Cd2Te3Tl2 (C2/m, No. 12) | r²SCAN | density 6.74 g cm⁻³ | E_hull (compound itself excluded from the hull) 19 meV atom⁻¹ | cohesive energy of the solid 2.33 eV per atom
Rb2PaTaSe6 (P-6m2) | r²SCAN | density 5.57 g cm⁻³ | E_hull (compound itself excluded from the hull) 47 meV atom⁻¹ | cohesive energy of the solid 4.42 eV per atom | Fermi-level density of states 0.07 per eV per atom